First-principles data

Formula  Method  Remark  Valence offset (film less substrate) [eV]  Conduction offset (film less substrate) [eV]  lab value
TiO2(100) [P42/mnm] on a Bi2MoO6(110) substrate  r²SCAN+rVV10 with HSE06 band edges  -  -0.31  0.02  -
Cu2SiSe3(010) on a ZrSe3(001) substrate  r²SCAN+rVV10 with HSE06 band edges  -  0.03  0.50  -
AlWO4(20-1) on a RuSb2(010) substrate  r²SCAN+rVV10 with HSE06 band edges  -  -1.56  0.25  -
Zn3P2(001) on a PdS2(001) substrate  r²SCAN+rVV10 with HSE06 band edges  -  0.43  0.69  -
Si2CN4(100) on a Sr4As2O(001) substrate  r²SCAN+rVV10 with HSE06 band edges  -  -3.40  0.62  -
Pnma Ca3AsN(100) on P4mm BaTiO3(110)  r²SCAN+rVV10 with HSE06 band edges  -  3.06  1.40  -
Au2O3(010) on a La2Zr2O7(110) substrate  r²SCAN+rVV10 with HSE06 band edges  -  0.26  -2.79  -
InGaP2(112) [zincblende (110)] on an AlInAs2(100) [zincblende (110)] substrate, coincidence cell 4  r²SCAN+rVV10  not checked against measurements  -0.23  0.02  -
CuInSe2(110) on a MgGeAs2(110) substrate  r²SCAN+rVV10  not checked against measurements  0.32  -0.88  -
cubic CdS(100) on a Si(100) substrate  r²SCAN+rVV10 with HSE06 band edges  -  -1.27  -0.28  the interface of Si with CdS: valence band offset 1.55 eV (Si's edge is the higher), conduction band offset 0.24 eV (in size, amorphous Si on cleaved CdS, staggered gaps, photoemission)
F-43m CdTe(110) on P-4m2 HgCdTe2(100) [zincblende (110)], fit 2  HSE06 hybrid DFT  not checked against measurements  -0.22  0.63  -
GaF3(0001) on a HfS2(0001) substrate  r²SCAN+rVV10 with HSE06 band edges  -  -6.61  -0.70  -